{"compound": "pre-reaction complex of the gas-phase protolysis Mo(OH)3F3 + H2O → Mo(OH)4F2 + HF", "system": "singlet state", "method": "ωB97X-D3(BJ)", "H–F distance (bond formed in the reaction) [Å]": 1.94, "Mayer bond order of the new H–F bond made by the reaction": 0.03}
{"compound": "the product complex of the gas-phase protolysis RhF6 + HN(CH3)2 → Rh(N(CH3)2)F5 + HF", "system": "quartet", "method": "ωB97X-D3(BJ)", "H–F distance (bond formed in the reaction) [Å]": 0.95, "Mayer bond order of the new H–F bond made by the reaction": 0.89}